Calculated properties

Within r2SCAN ΔSCF, an O atom (neighbours Ga at 1.88 Å (which has 4 O), Zn at 2.14 Å (4 O), In at 2.14 Å (5 O), In at 2.18 Å (6 O); 2.6 Å from the defect) at an O vacancy (charge 0; the missing O was bonded to 2 In and 2 Zn; nearest metals Zn at 1.4 Å, Zn at 1.5 Å, In at 2.4 Å, In at 2.6 Å and Zn at 3.6 Å) in amorphous mixed oxide of indium, gallium and zinc in the atomic proportions 3:1:1 (remark: not checked against measurements; a learned potential made the glass) is found to have a core-electron binding energy shift ΔCEBE of O 1s from the O mean in the defect-free film of 0.47 eV.
C diffusion along the coincidence interface of Ru(0001) with two sheets of graphene (13:16 surface unit cell match, twist angle 13.9°, graphene strain -1% and -1%) was studied in RPBE+D4 (remark: the same calculation in r2SCAN missed its lab check; an idealized interface; its electronic state is unsure; its dispersion energy is unsure), where its energy difference between substitutional C and the most stable state of C there equals 0.86 eV and its excess energy of C on an interstitial site over the most favorable C configuration there equals 0.00 eV.
In on Zn's site next to N on O's site in wurtzite ZnO (P63mc) (in its lowest form at each charge) was studied in HSE06 hybrid DFT (remark: its two charges lie on unlike sites or axes; not checked against measurements), where its defect level E(+1/0) − Ev, hydrostatic strain with ΔV/V₀ = -1.5% equals 0.581 eV, its defect level E(+1/0) − Ev, hydrostatic strain with ΔV/V₀ = +1.5% equals 0.639 eV, its (+1/0) charge transition level above the VBM at +2% biaxial strain in the (001) plane equals 0.769 eV, its CTL (+1/0) from the valence band edge at -1% strain, [100] uniaxial loading, most favourable orientation equals 0.573 eV and its CTL (+1/0) from the valence band edge at +1% strain, [100] uniaxial loading, most favourable orientation equals 0.619 eV.
an O vacancy in the interfacial region of orthorhombic HfO2(100) on amorphous SiO2 (5.0 Å into the amorphous SiO2 from interface 1, total charge +1, reaction: Si-H-Si → Si-Si + H on a nearby anion) was studied in r2SCAN + harmonic transition-state theory (remark: one path at one site in one model; may include a change elsewhere in the stack; the end differs between HSE06 and r2SCAN; only H's modes are counted; no tunnelling; not checked against measurements), where its KIE (kH/kD) of the reverse reaction at 125 °C equals 3.9 and its KIE (kH/kD) of the reverse reaction at 400 °C equals 2.4.
the reaction Ti(CH3)Cl3* → Ti(CH2)Cl3* + H* on Al-terminated γ-TiAl(110) precovered with 8.8 CH3 per nm² (surface cell area 1.37 nm²) was studied in rev-vdW-DF2 (remark: this method missed its lab check on clean surfaces' barriers; the surface itself rearranges; the layer has a lower arrangement that the search missed; the search may have missed a lower arrangement of the layer; may include a further rebuilding of the surface; the layer is metastable; only an estimate, as no saddle converged), where its Ea from the adsorbed reactant equals 1.29 eV.
Within rev-vdW-DF2//r2SCAN+rVV10, OH adsorbate on a bare β-Si3N4(10-10) slab (non-dissociative adsorption, θ = 0.76 nm⁻²) (remark: not checked against measurements) is found to have an adsorption energy (negative if bound) of -5.65 eV.
Within r2SCAN+rVV10//rev-vdW-DF2, the reaction Cu(hfac)(vtms)* + H* → Cu(vtms)* + Hhfac* on Al/Cu-terminated η2-CuAl(001) (axes b < c < a) (Hhfac: hexafluoroacetylacetone (enol), hfac: hexafluoroacetylacetonate, vtms: vinyltrimethylsilane, SiC5H12) (remark: the same calculation in rev-vdW-DF2 missed its lab check; the saddle is only one stage's, and another may be higher; DFT didn't follow the whole path) is found to have an activation energy Ea (reference: reactants adsorbed separately) of 1.43 eV.
Within r2SCAN+rVV10, a perovskite cell of 8 CaTiO3 units with co-substitution of 4 Ca by Nd and 4 Ti by Al (single quasirandom supercell with P1 symmetry at zero stress) (remark: not checked against measurements) is found to have an average Ca–ligand bond length of 2.516 Å, a minimum bond length around Ca of 2.360 Å, an effective co-ordination number of calcium of 8.5, a maximum displacement of calcium atoms from their ideal sites of 0.24 Å, an average Nd–ligand bond length of 2.538 Å and a minimum bond length around Nd of 2.367 Å.
A Si atom (in Cl3Si; bonded to 3 Cl, and to Ga of the surface) of the adsorbed product of the step Si2Cl6 → SiCl3* + SiCl3* (SiCl3 = trichlorosilyl) on bare GaAs(110) (coverage 0.74 per nm²) was studied in PBEsol ΔSCF on r2SCAN+rVV10 geometries (remark: its lab check passed, but had no case like this; the product may have lower forms), where its EB(Si 2p3/2) (adsorbate-free surface E_vac = 0, calibrated to one experimental line) equals 106.81 eV.
An In atom (bonded to 4 O and 1 H; to 6 O without the defect; 2.01 Å from the defect) at an O vacancy with one H 4.4 Å away (charge +1; as H on metal; the missing O was bonded to 1 In and 2 Ga; the metals nearest to the vacant site are Ga at 2.1 Å, Ga at 2.5 Å, In at 2.7 Å, In at 3.1 Å and Ga at 3.2 Å) in indium gallium oxide (amorphous, 2 In per 1 Ga) was studied in LAK on r2SCAN geometries (remark: such values missed their lab check, which had only other elements; a learned potential made the glass; the sign means little, as η is near 1), where its ¹¹⁵In quadrupolar coupling constant C_Q equals 265 MHz.
Within LAK ΔSCF on r2SCAN geometries, a Zn atom (with a share of the trapped electrons; neighbours O at 1.90, 2.03 and 2.09 Å; nearest metal Zn at 2.43 Å; 2.95 Å from the defect) at interstitial H (charge -1; as a hydroxyl; nearest metals Zn at 2.5 Å, Zn at 2.5 Å, In at 2.7 Å, In at 2.9 Å and Zn at 3.0 Å) in indium zinc oxide (amorphous, 1 In per 2 Zn) (remark: not checked against measurements; a learned potential made the glass; it may ionize in a larger cell; metals trap two of the electrons, and in HSE06 such forms are almost never as stable as charge +1; includes a lasting rearrangement of the glass; without the cell's charged background, about 0.2 eV higher per unit of positive charge) is found to have a core-electron binding energy shift ΔCEBE of Zn 2p from the Zn mean in the defect-free film of -0.08 eV.
Ti-site Co at the coherently matched interface of TiSi2(001) (C54 structure) with SiO2(0001) (α-quartz, O termination) (one solute atom in 0.59 nm², cells matched 1:1 at the surfaces, in-plane twist 0.1°, SiO2 strains -2.9% and -3.4%, abc setting ordered shortest to longest) was studied in r2SCAN meta-GGA (remark: not checked against measurements; an idealized interface, with no sites tried inside the SiO2; the host has moments that may be an artifact; the conductor would break within itself first; the fracture surfaces are metastable; the bare oxygen-rich face may have a lower form), where its bulk-to-free-surface segregation energy of a substitutional solute, bulk TiSi2 to TiSi2 fracture surface (negative ⇒ segregation favoured) equals -2.17 eV.
CH3CH2I* → CH3CHI* + H* on Mo(110) precovered with 10.7 O/nm² (surface cell area 1.12 nm²) was studied in harmonic transition-state theory on optB88-vdW//rev-vdW-DF2 (remark: the same calculation in rev-vdW-DF2 missed its lab check on clean surfaces' barriers; the layer rearranges into a higher form than its reference, and a lower one may exist; an adsorbed state may be short-lived; the layer rearranges into a lower form than its reference; the layer has a lower arrangement that the search missed; further bonds break past the saddle), where its lg(k_rev/s⁻¹) at 300 °C, site-normalised, unit coverages equals 6.2.
Within PBEsol on HSE06 geometries, a Si dangling bond (backed by three Si) with N in place of the Si (charge 0; 1.0 Å into the Si from the interface; nearest its centre are N at 0.0 Å, Si at 1.8 Å and Si at 1.8 Å) in a stack of HfO2 on Si(001) (remark: atoms' shifts narrowly missed their lab check; one small model of the interface) is found to have an initial-state shift in the 1s binding energy of one oxygen atom caused by the defect centered 4.3 Å away of 0.03 eV.
Within PBEsol on HSE06 geometries, Si replacing La neighboring an O monovacancy (SiLa–VO) in A-La2O3 (charge +2, spin 1/2, on the O site with 6 La at a mean 2.73 Å, about Cs symmetry, nucleus: La with 7 O at 2.38 to 2.75 Å, 6.13 Å from the atom with the most spin) (remark: the isotropic part lacks core polarization) is found to have a ¹³⁹La isotropic hyperfine coupling constant of 16.3 MHz and an anisotropic ¹³⁹La hyperfine coupling constant b (A∥ = a + 2b) of 0.22 MHz.
Within r2SCAN molecular dynamics, the recoil ejection of TiF from the surface of clean TiN(100) surface after addition of 11.2 F/nm² (whole TiF group kicked along the outward surface normal, 5 Ti–N bonds to the surface, group's Ti atom 1.76 Å below the topmost atom, 0.71 nm² cell, 0 K) (remark: not checked against measurements) is found to have an estimated asymptotic outward kinetic energy of TiF for an initial recoil energy of 9.868 eV of 0.32 eV and an estimated asymptotic outward kinetic energy of TiF for an initial recoil energy of 11.96 eV of 2.74 eV.
the reaction Si2Cl6* → 2 SiCl3* on Si-terminated tetragonal MoSi2(112) precovered with 16.9 Si per nm² (surface cell area 1.24 nm²) was studied in RPBE//rev-vdW-DF2 (remark: the layer has a lower arrangement that the search missed; the surface itself rearranges; counts from the reactant's rearranged layer; a lower path, on which other bonds change too, may exist; DFT didn't follow the whole path), where its TS energy vs. gas-phase reactant equals 1.65 eV.
aqueous-phase oxidation of the Ge-Ge bond of GeH(GeH3)(OH)-GeH3 (Ge cluster model) by H2O2 + HF (stepwise oxidation by 1 molar preassociated etchant with 3 added explicit waters) was studied in ωB97M-V/SMD//B3LYP-D4 (remark: this method missed its lab check; no saddle was found, so a constrained structure stands in for it), where its ΔE_elec of TS1 (Ge–O formation, H transfer) vs. separated reactants equals 8.7 kJ mol⁻¹.
A Zn atom (bonded to 4 O; 3.46 Å from the defect) at an O vacancy holding one H (charge +1; as H on metal; the missing O was bonded to 2 In and 1 Ga; nearest metals In at 1.9 Å, In at 2.1 Å, Ga at 2.7 Å, Ga at 3.1 Å and Ga at 3.4 Å) in amorphous mixed oxide of indium, gallium and zinc in the atomic proportions 3:2:1 was studied in LAK on r2SCAN geometries (remark: such values missed their lab check; a learned potential made the glass), where its ⁶⁷Zn quadrupole coupling constant (C_Q) equals 23.2 MHz.
Within HSE06 hybrid DFT, interstitial H near the interfaces of the Si(001)/SiO2/ZrO2 stack (2.1 Angstrom into the amorphous SiO2 layer from interface 2, the first SiO2–ZrO2 interface, bonded to 1 O at charge +1, to 1 Zr at charge -1) (remark: one site in one model; one charge is only metastable; this method missed its lab check) is found to have a (+1/0) charge transition level above the Si VBM of 2.65 eV, a trap depth below the Si conduction band, +1/0 transition of -1.52 eV, a +1/0 CTL referenced to the VBM of amorphous SiO2 of 6.28 eV, an E_CBM(a-SiO2) − ε(+1/0) of 1.19 eV, a +1/0 CTL referenced to the VBM of amorphous ZrO2 of 5.74 eV and an E_CBM(a-ZrO2) − ε(+1/0) of -0.68 eV.
Within PW6B95-D3(BJ)//ωB97X-D3(BJ), the gas-phase ligand exchange between Ti(N(CH3)2)4 and SiH2I2 giving Ti(N(CH3)2)3I and SiH2IN(CH3)2 (remark: not checked against measurements) is found to have a molar reaction enthalpy ΔrH at T = 298 K of -101.2 kJ mol⁻¹.
A Cl atom (bonded to W) of intact adsorbed WOCl4 on clean Rh(111) surface (adsorbed at an areal density of 1.01/nm²) was studied in r2SCAN on r2SCAN+rVV10 geometries (remark: partly dissociated, with a bond stretched by over 18%; at best metastable, as a reacted form is lower), where its net Bader charge of the chlorine atom in the ground state equals -0.51 e.
Within HSE06 ΔSCF on r2SCAN+rVV10 geometries, a surface Ge atom (bonded to 3 Si, and to Hf of the adsorbate; 0.3 Å below the adsorbate-free surface's top heavy atom) beside intact adsorbed Hf(NMe2)4 on clean p(2×2)-reconstructed Si0.5Ge0.5(100) surface with asymmetric dimers (adsorbed at an areal density of 0.82/nm²) (remark: its lab check passed, but had no case like this; one random arrangement of the alloy; a 3p hole stands in for the 3d one; a bond of the surface opens) is found to have an EB(Ge 3d5/2) (adsorbate-free surface E_vac = 0, calibrated to one experimental line) of 33.29 eV and a Ge 3d5/2 BE shift from the substrate signal of -0.65 eV.
Mg replacing Hf neighboring N replacing O (MgHf–NO) in ordered Hf0.5Zr0.5O2 (Pc) (orthorhombic (polar), (001) planes occupied alternately by Hf and Zr, defect charge -1, O site with CN = 3, C1 local symmetry) was studied in HSE06 at r2SCAN's lattice, where its N–O bond length at the defect equals 1.482 Å.